Calculated properties

We ran GGA-PBEsol on Ir5Fe (Cmmm, orthorhombic) and found that its phonon-limited current spin polarization P, maximized over direction is 0.00 %, its magnitude of the mean spin polarization P of the phonon-limited conductivity is 0.00 % and its phonon-limited electrical resistivity at 300 K in the lowest-resistivity direction is 17.19 μΩ-cm.